Crystal; Case; Functional; Remark; Result
interstitial Cl in amorphous In-Ga oxide (In:Ga = 1:2); Fermi level at the conduction band minimum, against ½Cl2; DD-PBE0; "a learned potential made the glass; not checked against measurements"; σ(E_f) over sites, q = -1 0.17 eV
O-site F dopant in amorphous InGaZnO (In/Ga/Zn = 1/4/1); Fermi level at the conduction-band minimum, relative to ½F₂ and ½O₂; DD-PBE0; "a learned potential made the glass; not checked against measurements; some of its traps are shallow in r2SCAN, and may ionise in a larger cell"; σ(E_f) over sites, q = -1 0.31 eV
O at an interstitial site in amorphous In-Ga oxide (In:Ga = 3:1 at. ratio); Fermi energy at E_C, chemical potential set by ½O₂; HSE06 (relaxed in HSE06); "a learned potential made the glass; not checked against measurements, and a related check on crystals missed"; "σ(E_f) over sites, q = 0 0.14 eV; σ(E_f) over sites, q = -1 0.23 eV; σ(E_f) over sites, q = -2 0.31 eV"
H at an interstitial site in amorphous In-Zn oxide (In:Zn = 1:2 at. ratio); Fermi energy at E_C, chemical potential set by ½H₂; HSE06 (relaxed in HSE06); "a learned potential made the glass; not checked against measurements; some of its traps are shallow in r2SCAN, and may ionise in a larger cell"; "σ(E_f) over sites, q = -1 0.44 eV; std. dev. of ΔE_f among defect sites (charge state -1, only hydride sites kept at -1) 0.38 eV"
fluorine incorporated in place of oxygen in an amorphous In-Zn-O network (In-to-Zn ratio of 1 to 1); Fermi level at the conduction-band minimum, relative to ½F₂ and ½O₂; HSE06; "a learned potential made the glass; not checked against measurements; some sites trap no further electrons"; σ(E_f) over sites, q = +1 0.24 eV
H at an interstitial site in amorphous In-Zn oxide (In:Zn = 2:1 at. ratio); Fermi energy at E_C, chemical potential set by ½H₂; HSE06 (relaxed in HSE06); "a learned potential made the glass; not checked against measurements"; σ(E_f) over sites, q = +1 0.23 eV
V_O defect in amorphous In-Zn oxide, In/Zn = 1/5; Fermi energy at E_C, chemical potential set by ½O₂; r²SCAN; "a learned potential made the glass; not checked against measurements; some of its traps are shallow in r2SCAN, and may ionise in a larger cell"; σ(E_f) over sites, q = 0 0.21 eV
doubly H-occupied O vacancy in amorphous In₂O₃; Fermi level at the conduction-band minimum, relative to ½O₂ and ½H₂; HISS; "a learned potential made the glass; not checked against measurements"; "σ(E_f) over sites, q = +2 0.37 eV; σ(E_f) over sites, q = 0 0.67 eV"
Cl on O's site in amorphous In-Ga oxide (In:Ga = 2:1); Fermi level at the conduction band minimum, against ½Cl2 and ½O2; HSE06; "a learned potential made the glass; not checked against measurements; some sites trap no further electrons; some of its traps are shallow in r2SCAN, and may ionise in a larger cell"; σ(E_f) over sites, q = -1 0.63 eV
Cl on O's site in amorphous InGaZnO4 (cooled at 270 K/ps); Fermi level at the conduction band minimum, against ½Cl2 and ½O2; HSE06; "a learned potential made the glass; not checked against measurements"; σ(E_f) over sites, q = +1 0.74 eV
O-site N dopant in amorphous InGaZnO (In/Ga/Zn = 2/1/1); Fermi level at the conduction-band minimum, relative to ½N₂ and ½O₂; HISS; "a learned potential made the glass; not checked against measurements, and a related check on crystals missed; a single hole may be bound too weakly"; σ(E_f) over sites, q = 0 0.28 eV
interstitial H in amorphous In-Ga-Zn oxide (In:Ga:Zn = 1:1:2); Fermi level at the conduction band minimum, against ½H2; HSE06 (relaxed in HSE06); "a learned potential made the glass; not checked against measurements"; "σ(E_f) over sites, q = +1 0.22 eV; std. dev. of ΔE_f among defect sites (charge state -1, only hydride sites kept at -1) 0.28 eV"
nitrogen substituting for oxygen in amorphous Ga₂O₃; Fermi level at the conduction-band minimum, relative to ½N₂ and ½O₂; HSE06 (relaxed in HSE06); "a learned potential made the glass; not checked against measurements, and a related check on crystals missed"; "σ(E_f) over sites, q = +1 0.41 eV; σ(E_f) over sites, q = 0 0.20 eV; σ(E_f) over sites, q = -1 0.30 eV"
O vacancy holding two H in amorphous Ga-Zn oxide (Ga:Zn = 1:1); Fermi level at the conduction-band minimum, relative to ½O₂ and ½H₂; r²SCAN; "a learned potential made the glass; not checked against measurements"; "σ(E_f) over sites, q = +2 0.50 eV; σ(E_f) over sites, q = 0 0.36 eV"
oxygen interstitial (O_i) in a-In-Ga-Zn-O with In:Ga:Zn = 2:1:2; Fermi energy at E_C, chemical potential set by ½O₂; DD-PBE0; "a learned potential made the glass; not checked against measurements, and a related check on crystals missed"; "σ(E_f) over sites, q = 0 0.21 eV; σ(E_f) over sites, q = -2 0.35 eV"
F on O's site in amorphous In-Zn oxide (In:Zn = 1:3); Fermi level at the conduction band minimum, against ½F2 and ½O2; r²SCAN; "a learned potential made the glass; not checked against measurements; the sites that gave a value needn't be typical; some sites trap no further electrons; some of its traps are shallow in r2SCAN, and may ionise in a larger cell"; σ(E_f) over sites, q = -1 0.80 eV
chlorine interstitial (Cl_i) in a-In-Ga-Zn-O with In:Ga:Zn = 5:1:6; Fermi energy at E_C, chemical potential set by ½Cl₂; HISS; "a learned potential made the glass; not checked against measurements"; σ(E_f) over sites, q = -1 0.41 eV
oxygen interstitial (O_i) in a-In-Ga-Zn-O with In:Ga:Zn = 5:1:3; Fermi energy at E_C, chemical potential set by ½O₂; r²SCAN; "a learned potential made the glass; not checked against measurements, and a related check on crystals missed"; "σ(E_f) over sites, q = 0 0.24 eV; σ(E_f) over sites, q = -2 0.40 eV"
V_O defect in amorphous Ga-Zn oxide, Ga/Zn = 5/1; Fermi energy at E_C, chemical potential set by ½O₂; HISS; "a learned potential made the glass; not checked against measurements"; "σ(E_f) over sites, q = +2 0.60 eV; σ(E_f) over sites, q = 0 0.40 eV"
oxygen interstitial (O_i) in a-In-Ga-Zn-O with In:Ga:Zn = 2:3:1; Fermi energy at E_C, chemical potential set by ½O₂; r²SCAN; "a learned potential made the glass; not checked against measurements, and a related check on crystals missed"; "σ(E_f) over sites, q = 0 0.23 eV; σ(E_f) over sites, q = -2 0.35 eV"
F at an interstitial site in amorphous Ga-Zn oxide (Ga:Zn = 1:5 at. ratio); Fermi energy at E_C, chemical potential set by ½F₂; HSE06; "a learned potential made the glass; not checked against measurements"; σ(E_f) over sites, q = -1 0.26 eV
an O vacancy holding two H in amorphous In-Ga oxide (In:Ga = 1:5); Fermi level at the conduction band minimum, against ½O2 and ½H2; HSE06 (relaxed in HSE06); "a learned potential made the glass; not checked against measurements"; "σ(E_f) over sites, q = +2 0.54 eV; σ(E_f) over sites, q = 0 0.21 eV"
O vacancy occupied by a single H atom in amorphous In-Ga-Zn-O (In:Ga:Zn = 10:1:1); Fermi level at the conduction-band minimum, relative to ½O₂ and ½H₂; HSE06; "a learned potential made the glass; not checked against measurements"; σ(E_f) over sites, q = +1 0.31 eV
O vacancy holding two H in amorphous In-Ga-Zn oxide (In:Ga:Zn = 3:1:2); Fermi level at the conduction-band minimum, relative to ½O₂ and ½H₂; HISS; "a learned potential made the glass; not checked against measurements"; "σ(E_f) over sites, q = +2 0.49 eV; σ(E_f) over sites, q = 0 0.41 eV"